MEAM (force field) run on Co2Fe2Mn in Imm2, #44 finished: min. optical phonon freq. at Γ (imag. as negative) = 85.55 cm^-1
PBE run on Au2NaClBr2 in P3m1, at 2 GPa finished: min. optical phonon freq. at Γ (imag. as negative) = -77.74 cm^-1
PET-OMat-S (machine-learned potential) run on MnCdTe2 in R3m, #160 (remark: not the ground state) finished: min. optical phonon freq. at Γ (imag. as negative) = 31.51 cm^-1
SevenNet-l3i5 (machine-learned potential) run on Au3Zn in Pm-3m finished: min. optical phonon freq. at Γ (imag. as negative) = 46.92 cm^-1
MACE-MPA-0 (machine-learned potential) run on CsICl2 in R-3m, #166, strained +4.5% in shear between [0001] and [1-100] finished: min. optical phonon freq. at Γ (imag. as negative) = 24.47 cm^-1
PET-OMat-S (machine-learned potential) run on In2NTe in R-3m, #166 finished: min. optical phonon freq. at Γ (imag. as negative) = 54.68 cm^-1
PET-OMAD-S (machine-learned potential) run on vacancy-ordered double perovskite SnCs2Cl6, -3% (110) biaxial strain, out-of-plane dimension fixed finished: min. optical phonon freq. at Γ (imag. as negative) = 46.59 cm^-1
PBEsol run on InSbS4 in Cmmm, #65 finished: min. optical phonon freq. at Γ (imag. as negative) = -89.79 cm^-1